## H/Si(110) at a coverage of one H on every top-layer Si atom, etch step (*Si)(*SiH)2Si(NH2) + HF(g) → (*Si)(*SiH)SiF(NH2) + *SiH2 (HF breaking the Si-Si chain bond), 1.25 nm² slab model
HSE06-D3(BJ)//r²SCAN+rVV10 with a CCSD(T) cluster correction results
remark: not checked against measurements
reactant adsorption energy (negative if bound): -0.44 eV
relative energy of the product (separated reactants = 0): -0.06 eV

## α-cristobalite SiO₂(101) with single silanols (one OH per surface Si) at 4.9 per nm², reaction O-Cu(acac)* + H2 → O-CuH* + Hacac (co-reactant's ligand exchange; following O-H* + Cu(acac)2 → O-Cu(acac)* + Hacac; the grafted Cu is bonded to one O of the surface), lateral cell area of 1.63 nm²
ωB97M-V//r²SCAN+rVV10 with a CCSD(T) cluster correction results
remark: not checked against measurements
adsorption energy before reaction (negative if bound): -0.15 eV

## amorphous Si3N4 with 4.3 NH2 and 4.3 NH per nm², etch step (*N)3Si(NH2) + HCl(g) → (*N)3SiCl + NH3(g) (HCl replacing NH2), at the Si that starts bonded to N at 1.72, N at 1.75, N at 1.77 and N at 1.77 Å, whose 1.72 Å bond breaks, 1.16 nm² cell
r²SCAN+rVV10 results
remark: not checked against measurements; a proton is already shared or passed in the adsorbed state; one patch of a glass that a learned potential made; one site of one small amorphous model; the surface is metastable, as it has a lower form
reactant adsorption energy (negative if bound): -1.36 eV

## chlorinated α-Al₂O₃(0001) with surface densities of 5.1 nm⁻² terminal Cl and 5.1 nm⁻² bridging OH, reaction O-H* + AlCl3 → O-AlCl2* + HCl (first ligand exchange), lateral cell size 1.37 nm²
RPBE//r²SCAN+rVV10 results
remark: not checked against measurements
reactant adsorption energy (negative if bound): 0.65 eV
final-state energy with the by-product desorbed, referenced to the isolated reactants: 1.38 eV
energy of the adsorbed products relative to the separated reactants, prior to desorption: 1.39 eV
volatile by-product desorption energy: -0.02 eV

## bare Ge(111)-(2×2) surface with adatoms, reaction Ga(CH3)3(g) → Ga(CH3)2* + CH3* (dissociative adsorption; Ga(CH3)2 goes to the Ge rest atom and CH3 to the Ge adatom) at an adatom and the nearest rest atom (bare Ge and bare Ge), lateral cell area of 1.66 nm²
rev-vdW-DF2//r²SCAN+rVV10 results
remark: not checked against measurements
adsorption energy before reaction (negative if bound): -0.68 eV
product energy referenced to the separated reactants: -1.10 eV

## hydroxylated monoclinic ZrO2(-111), with 2.3 terminal OH, 2.3 bridging OH and 2.3 H2O per nm², reaction O-H* + SiH(NMe2)3 → O-SiH(NMe2)2* + HNMe2 (first ligand exchange), 1.33 nm² cell
r²SCAN+rVV10 results
remark: not checked against measurements
adsorption energy before reaction (negative if bound): -0.91 eV
energy change on going from the separated reactants to the separated products: -1.12 eV
energy change from the separated reactants to the separated products, at the energetically preferred site found: -1.42 eV
ΔE_rxn from the separated reactants to the adsorbed products, prior to desorption: -1.65 eV
energy of desorption of the gaseous product: 0.53 eV

## clean GaAs(001)-c(4×4)α surface, reaction Zn(C2H5)2(g) → ZnC2H5* + C2H5* (dissociative adsorption; ZnC2H5 goes to the As atom and C2H5 to the Ga atom) at the two atoms of one dimer (bare Ga and bare As), central member of a block of dimers, supercell area 1.28 nm²
r²SCAN+rVV10 results
remark: not checked against measurements
adsorption energy before reaction (negative if bound): -0.80 eV
product energy referenced to the separated reactants: -0.83 eV

## hydroxylated monoclinic HfO₂(1̄11) surface bearing 2.3 terminal OH and 2.3 bridging OH per nm², reaction O-H* + TiI4 → O-TiI3* + HI (first ligand exchange), lateral cell size 1.31 nm²
RPBE//r²SCAN+rVV10 results
remark: not checked against measurements
reactant adsorption energy (negative if bound): 0.06 eV
final-state energy with the by-product desorbed, referenced to the isolated reactants: 0.27 eV
E_rxn at the preferred site among those considered (non-interacting reactants to non-interacting products): -0.05 eV
energy of the adsorbed products relative to the separated reactants, prior to desorption: 0.28 eV
volatile by-product desorption energy: -0.01 eV

## otherwise H-covered Ge(001)-2×1, reaction SiHCl3(g) → SiCl3* + H* (dissociative adsorption; SiCl3 goes to the Sn atom and H to the Ge atom) at the two atoms of one dimer (bare Ge and bare Sn), 2.56 nm² cell
r²SCAN+rVV10 results
remark: not checked against measurements
adsorption energy before reaction (negative if bound): -0.44 eV
product energy referenced to the separated reactants: -1.54 eV